{"compound": "MnIr2 intermetallic", "space_group": "Cm", "method": "r²SCAN", "crystal elongation from the Wulff construction": 1, "Wulff shape flatness": 1.03, "mean specific surface energy of the Wulff polyhedron [J/m²]": 2.397, "formation energy of a 5 nm nanoparticle [eV/atom]": -0.011, "ECS sphericity": 0.94}
{"compound": "LiNi2P2 (lithium nickel phosphide)", "space_group": "I4/mmm", "method": "r²SCAN", "crystal elongation from the Wulff construction": 1, "Wulff shape flatness": 1.09, "area fraction of the dominant facet family in the Wulff shape [%]": 53, "mean specific surface energy of the Wulff polyhedron [J/m²]": 0.97, "formation energy of a 5 nm nanoparticle [eV/atom]": -0.549, "ECS sphericity": 0.93}
{"compound": "CeScSb (cerium scandium antimonide)", "space_group": "I4/mmm", "method": "r2SCAN+rVV10", "crystal elongation from the Wulff construction": 1, "Wulff shape flatness": 1.1, "area fraction of the dominant facet family in the Wulff shape [%]": 41, "mean specific surface energy of the Wulff polyhedron [J/m²]": 1.091, "formation energy of a 5 nm nanoparticle [eV/atom]": -0.726, "ECS sphericity": 0.95}
{"compound": "YCoC2", "space_group": "Amm2", "method": "r²SCAN", "crystal elongation from the Wulff construction": 1.08, "Wulff shape flatness": 1.22, "mean specific surface energy of the Wulff polyhedron [J/m²]": 1.71, "formation energy of a 5 nm nanoparticle [eV/atom]": -0.210, "ECS sphericity": 0.89}